Simulation summary

SrCoPuO6 (space group P-31c) was studied in HSE, where its calculated VBM–CBM gap equals 2.52 eV.

Within HSE, PbMnCl6 (space group C2/c) is found to have a calculated VBM–CBM gap of 1.94 eV.

Within GW (G0W0@r2SCAN), InTa3O9 (space group P21/m) is found to have a calculated VBM–CBM gap of 4.69 eV.

Within r2SCAN+rVV10, Cd2Sb3Br (space group C2/c) is found to have a calculated VBM–CBM gap of 1.06 eV.

Within HSE, Rb5Br4F (space group I4) is found to have a calculated VBM–CBM gap of 5.48 eV.

Within r2SCAN+U, Fr3NpF6 (space group C2/m) is found to have a calculated VBM–CBM gap of 1.09 eV.

Within HSE, RbMn3O6 (space group C2/m) is found to have a calculated VBM–CBM gap of 2.58 eV.

PrSn2 (space group Cmmm) was studied in r²SCAN (remark: 4f levels left out), where its calculated VBM–CBM gap equals 0.00 eV.

ZnIr2Se4 (space group Fd-3m) was studied in r²SCAN, where its calculated VBM–CBM gap equals 0.90 eV.

Pd2PtBi4 (space group R-3m) was studied in r²SCAN, where its calculated VBM–CBM gap equals 0.00 eV.

Within HSE, C17H21BrO (space group P21) is found to have a calculated VBM–CBM gap of 4.55 eV.

Within HSE, AlTa4Te8 (space group F-43m) is found to have a calculated VBM–CBM gap of 0.00 eV.

Within HSE, CrS2 (space group R3m) is found to have a calculated VBM–CBM gap of 1.04 eV.

C14H14N4O4Zn (space group Cc) was studied in HSE, where its calculated VBM–CBM gap equals 4.34 eV.

MnF3 (manganic fluoride) (space group P-1) was studied in HSE, where its calculated VBM–CBM gap equals 2.28 eV.

Within HSE, SrCaIn4O8 (space group R3m) is found to have a calculated VBM–CBM gap of 2.23 eV.